## cubic INaO6Ra2 (Fm-3m)
hybrid DFT (HSE06) results
net moment: 0.00 μB/atom